Sr2BiSbO6 (R-3) / SevenNet-0 (machine-learned potential) / shear modulus (VRH average) 45.13 GPa / Hill-averaged Young's modulus 120.0 GPa / maximum zone-centre vibrational frequency of the computational cell 640.9 cm⁻¹ / Poisson's ratio from the Hill-averaged bulk and shear moduli 0.330 / v_L (polycrystal) 5.212 km/s / polycrystalline transverse sound velocity 2.627 km/s
K2Mg2PSb (P4mm) / PET-OMat-S (machine-learned potential) / shear modulus (VRH average) 16.76 GPa / Hill-averaged Young's modulus 40.86 GPa / C11 58.54 GPa / C12 7.01 GPa / C13 13.54 GPa / C33 35.95 GPa
LuInS2 (R3m) / PET-OMAD-S (machine-learned potential) / shear modulus (VRH average) 23.74 GPa / Hill-averaged Young's modulus 61.20 GPa / C11 68.60 GPa / C12 28.77 GPa / C13 34.23 GPa / C33 119.0 GPa
WPtS3Te (P3m1) / rVV10 / shear modulus (VRH average) 25.24 GPa / Hill-averaged Young's modulus 64.01 GPa / C11 130.2 GPa / C12 30.32 GPa / C13 23.98 GPa / C33 47.29 GPa
Sc2AlGa (P4/mmm) / PET-OMAD-S (machine-learned potential) / shear modulus (VRH average) 40.06 GPa / Hill-averaged Young's modulus 102.5 GPa / C11 164.2 GPa / C12 -1.23 GPa / C13 69.00 GPa / C33 96.09 GPa
SrRhIrGe2 (I-4m2) / PET-OMat-S (machine-learned potential) / shear modulus (VRH average) 54.24 GPa / Hill-averaged Young's modulus 133.9 GPa / C11 178.2 GPa / C12 62.28 GPa / C13 52.88 GPa / C33 99.12 GPa
Sc2InAlN4 (P3m1) / SevenNet-l3i5 (machine-learned potential) / shear modulus (VRH average) 48.79 GPa / Hill-averaged Young's modulus 131.1 GPa / C11 225.9 GPa / C12 116.6 GPa / C13 108.6 GPa / C33 160.2 GPa
InGa2NSb2 (Cm) / PET-MAD-S 1.6 (machine-learned potential) / shear modulus (VRH average) 27.42 GPa / Hill-averaged Young's modulus 71.66 GPa / Poisson's ratio from the Hill-averaged bulk and shear moduli 0.307 / v_L (polycrystal) 4.018 km/s / polycrystalline transverse sound velocity 2.121 km/s / θ_D from the mean sound velocity 247.4 K